Simulation summary

At the PBEsol+D3(BJ) level, a (10-10) film of NaSrBi (about 7 Å thick (on the ordered crystal's own axes), with Ca for the outermost Sr) shows an electron affinity of 3.25 eV.
At the PBEsol+DMFT level, HfNi8 [I4/mmm, no. 139] shows a calculated VBM–CBM gap of 0.00 eV.